Within WC, a sheet of VWTe4 is found to have a calculated band gap of 0.00 eV.